Computed values

When gas-phase ligand exchange between Ir(CH2CHCH2)(CO)3 and BH3 to form IrH(CO)3 and BH2CH2CHCH2 is calculated with ωB97X-D3(BJ), the entropy of the singlet transition state relative to the separated reactants at 298 K and 1 bar is -119.6 J/(mol K) and the zero-point energy correction to the activation enthalpy from separated reactants (singlet pathway) is 3.4 kJ mol⁻¹.
When the gas-phase reaction CH3CH2OH + Si(OH)3(Si(OH)3) → SiH(OH)3 + Si(OH)3(OCH2CH3) (second reactant: a molecular model of an oxygen vacancy, which is an Si-Si bond; surface modeled: silica) is calculated with ωB97X-D3(BJ), the entropy of the singlet transition state relative to the separated reactants at 298 K and 1 bar is -194.9 J/(mol K) and the zero-point energy correction to the activation enthalpy from separated reactants (singlet pathway) is 7.5 kJ mol⁻¹.
We ran ωB97X-D3(BJ) on the gas-phase protolysis SiH2Cl2 + (CH3)2NNH2 → SiH2ClNHN(CH3)2 + HCl and found that its entropy of the singlet transition state relative to the separated reactants at 298 K and 1 bar is -176.2 J/(mol K) and its zero-point energy correction to the activation enthalpy from separated reactants (singlet pathway) is -2.9 kJ mol⁻¹.
We ran ωB97X-D3(BJ) on the gas-phase oxidative addition Pt(CH3)2(cod) + HI → PtH(CH3)2(cod)I (cod: 1,5-cyclooctadiene) and found that its entropy of the singlet transition state relative to the separated reactants at 298 K and 1 bar is -158.5 J/(mol K) and its zero-point energy correction to the activation enthalpy from separated reactants (singlet pathway) is 6.3 kJ mol⁻¹.
When the gas-phase silylation SiH2Cl2 + SiH4 → SiH3SiHCl2 + H2 is calculated with ωB97X-D3(BJ), the entropy of the singlet transition state relative to the separated reactants at 298 K and 1 bar is -133.1 J/(mol K) and the zero-point energy correction to the activation enthalpy from separated reactants (singlet pathway) is 1.0 kJ mol⁻¹.
We ran ωB97X-D3(BJ) on the reaction TaF5(g) + SiH2Cl2(g) → Ta(SiHCl2)F4(g) + HF(g) and found that its entropy of the singlet transition state relative to the separated reactants at 298 K and 1 bar is -166.9 J/(mol K) and its zero-point energy correction to the activation enthalpy from separated reactants (singlet pathway) is -0.4 kJ mol⁻¹.
We ran ωB97X-D3(BJ) on the gas-phase abstraction Ta((CH3)3CN)(N(CH3)2)3 + H → Ta(CH3C(CH2)(CH3)N)(N(CH3)2)3 + H2 and found that its ΔS‡(298 K, 1 bar) relative to separated reactants on the doublet surface is -79.5 J/(mol K) and its zero-point energy correction to the activation enthalpy from separated reactants (doublet pathway) is -7.1 kJ mol⁻¹.
When the gas-phase reaction CoCp(CO)2 + Si(OH)4 → Co(OSi(OH)3)(CO)2 + CpH (second reactant: a molecular model of a silanol, in a model with no Si-H; surface modeled: silica) is calculated with ωB97X-D3(BJ), the triplet-path activation entropy from the free reactants (298 K, 1 bar) is -143.9 J/(mol K) and the zero-point correction to the triplet barrier height measured from the separated reactants is -18.5 kJ mol⁻¹.